First-principles data

| compound | case | functional | remark | result |
|---|---|---|---|---|
| a-In–Ga–Zn–O with cation ratio In:Ga:Zn = 2:3:1 | O atom (neighbours Ga at 1.83 Å (which has 4 O), Ga at 1.87 Å (4 O), In at 2.00 Å (5 O)), defect-free, quenched sample 4, 1 eV broadening, energy scale calibrated to ZnO's measured peak | r2SCAN with half a core hole | such values missed their lab check; a learned potential made the glass | oxygen K-edge photoabsorption onset (defined by σ reaching 0.25 Mb) 532.57 eV; spectral centroid E_c of the oxygen K-edge absorption in the range 528 to 548 eV 539.30 eV; X-ray absorption peak energy E_p (O K edge, 1st of 2 peaks) 536.7 eV; E_peak (O K-edge XAS, 2nd of 2 peaks) 540.5 eV |
| amorphous In-Zn oxide (In:Zn = 5:1) | O atom (neighbours In at 2.12 Å (which has 5 O), In at 2.19 Å (4 O), In at 2.33 Å (5 O), Zn at 2.37 Å (4 O); 2.43 Å from the defect) at an O vacancy (charge +2; the missing O was bonded to 3 In; nearest metals In at 2.3 Å, In at 2.5 Å, In at 2.8 Å, In at 3.2 Å and In at 3.2 Å), 1 eV broadening, energy scale calibrated to ZnO's measured peak | r2SCAN with half a core hole | such values missed their lab check; a learned potential made the glass | oxygen K-edge photoabsorption onset (defined by σ reaching 0.25 Mb) 530.95 eV; spectral centroid E_c of the oxygen K-edge absorption in the range 528 to 548 eV 537.66 eV; X-ray absorption peak energy E_p (O K edge, 1st of 2 peaks) 532.8 eV; E_peak (O K-edge XAS, 2nd of 2 peaks) 543.5 eV |
| amorphous In-Ga-Zn oxide (In:Ga:Zn = 2:1:3) | O atom (neighbours Ga at 1.91 Å (which has 5 O), Zn at 2.07 Å (4 O), Zn at 2.08 Å (5 O), In at 2.31 Å (6 O), In at 2.43 Å (6 O)), defect-free, quenched sample 6, rearranged to a lower form, 1 eV broadening, energy scale calibrated to ZnO's measured peak | r2SCAN with a full core hole | such values missed their lab check; a learned potential made the glass | oxygen K-edge photoabsorption onset (defined by σ reaching 0.25 Mb) 531.83 eV; spectral centroid E_c of the oxygen K-edge absorption in the range 528 to 548 eV 538.83 eV; X-ray absorption peak energy E_p (O K edge, 1st of 4 peaks) 533.2 eV; E_peak (O K-edge XAS, 2nd of 4 peaks) 536.3 eV; O K-edge photoabsorption peak location (no. 3 of 4) 538.2 eV; O K-edge XAS peak position (4th of 4 peaks) 541.1 eV |
| amorphous GaZnO_x (Ga/Zn = 2/1) | O atom (neighbours Ga at 1.86 Å (which has 4 O), Ga at 1.87 Å (4 O), Ga at 1.89 Å (5 O)), defect-free, quenched sample 5, 1 eV broadening, energy scale calibrated to ZnO's measured peak | r2SCAN with a full core hole | such values missed their lab check; a learned potential made the glass | oxygen K-edge photoabsorption onset (defined by σ reaching 0.25 Mb) 533.36 eV; spectral centroid E_c of the oxygen K-edge absorption in the range 528 to 548 eV 539.08 eV; X-ray absorption peak energy E_p (O K edge, 1st of 2 peaks) 534.8 eV; E_peak (O K-edge XAS, 2nd of 2 peaks) 537.6 eV |
| amorphous InGaZnO4 quenched at 270 K/ps | O atom (neighbours Zn at 1.99 Å (which has 4 O), In at 2.03 Å (4 O), In at 2.09 Å (6 O)), defect-free, quenched sample 7, 1 eV broadening, energy scale calibrated to ZnO's measured peak | LAK with a full core hole on r2SCAN geometries | such values missed their lab check; a learned potential made the glass | oxygen K-edge photoabsorption onset (defined by σ reaching 0.25 Mb) 531.03 eV; spectral centroid E_c of the oxygen K-edge absorption in the range 528 to 548 eV 537.96 eV; X-ray absorption peak energy E_p (O K edge, 1st of 3 peaks) 533.0 eV; E_peak (O K-edge XAS, 2nd of 3 peaks) 535.5 eV; O K-edge photoabsorption peak location (no. 3 of 3) 538.1 eV |
| amorphous Ga-Zn oxide (Ga:Zn = 1:1) | O atom (neighbours Ga at 1.92 Å (which has 4 O), Ga at 1.95 Å (4 O), Ga at 1.98 Å (4 O), Zn at 2.22 Å (4 O)), defect-free, quenched sample 5, 1 eV broadening, energy scale calibrated to ZnO's measured peak | LAK with a full core hole on r2SCAN geometries | such values missed their lab check; a learned potential made the glass | oxygen K-edge photoabsorption onset (defined by σ reaching 0.25 Mb) 533.32 eV; spectral centroid E_c of the oxygen K-edge absorption in the range 528 to 548 eV 538.38 eV; X-ray energy at which the O K-edge absorption has its only peak 534.9 eV |
| amorphous In-Ga-Zn oxide (In:Ga:Zn = 3:2:1) | O atom (neighbours Ga at 1.80 Å (which has 4 O), In at 2.10 Å (5 O), In at 2.16 Å (6 O)), defect-free, quenched sample 6, 1 eV broadening, energy scale calibrated to ZnO's measured peak | r2SCAN with a full core hole | such values missed their lab check; a learned potential made the glass | oxygen K-edge photoabsorption onset (defined by σ reaching 0.25 Mb) 532.19 eV; spectral centroid E_c of the oxygen K-edge absorption in the range 528 to 548 eV 538.35 eV; X-ray absorption peak energy E_p (O K edge, 1st of 2 peaks) 534.0 eV; E_peak (O K-edge XAS, 2nd of 2 peaks) 536.1 eV |